{"formula": "amorphous Ta36Si24C40", "case": "melt-quenched", "xc": "DFT-PBEsol", "remark": "some light atoms bonded to each other; a learned potential made the glass", "ρ [g/cm^3]": 10.1}